Calculated properties

Task: estimate the HSE result for La3SnO6 in R-3.
Answer: theoretical bandgap 3.31 eV

Task: estimate the vdW-DF-cx result for Hf2NSe2 in R-3m.
Answer: atomic volume 18.0 Å^3/atom

Q: What does DD-RSH-CAM with spin-orbit coupling give for Li2H4TeO6 in C2/m?
A: The theoretical bandgap is 7.71 eV.

Q: What does r²SCAN give for a neutral Ag-site vacancy in Sr3Ag2As3 in Cmcm (Ag-rich regime)?
A: The formation energy is 1.02 eV.

Q: What does r²SCAN give for the (120) surface of YRhO3 in Pnma?
A: The surface energy σ is 1.87 J/m².

Q: What does r²SCAN give for the (152) Li5Mg2Cd2ZnTe5Br5 surface in Pmm2?
A: The surface energy σ is 0.25 J/m².

Task: estimate the r2SCANh result for PbCu12Zn6Ge5S24 in C2.
Answer: E_form -0.53 eV/atom

Task: estimate the r²SCAN result for Zr2NbCo4Ge2Si2 in Immm.
Answer: max. atomic moment 0.86 Bohr magnetons, volume magnetization μ0M 0.21 T, magnitude of the spin polarization at the Fermi level 61 % and energy gain of the FM state over the most stable alternative spin configuration 14 meV per magnetic atom

Task: estimate the r2SCAN+U result for BaAg23CdNi7F48 in P-1.
Answer: theoretical density 6.10 g/cm³ and ΔE vs. competing phases 31 meV/atom

Q: What does r²SCAN give for K2CeHgF8 in P4/n?
A: The theoretical bandgap is 2.81 eV.

Q: What does r2SCAN+rVV10 give for Ta8Mo4AsSe23 in Cm?
A: The bulk elastic modulus is 48 GPa.

Q: What does r²SCAN give for La3Ni13B2 in P6/mmm?
A: The theoretical density is 8.35 g/cm³, the ΔE vs. competing phases is 5 meV/atom, the cohesive energy Ec is 5.03 eV/atom and the electronic DOS g(EF) is 0.47 per eV per atom.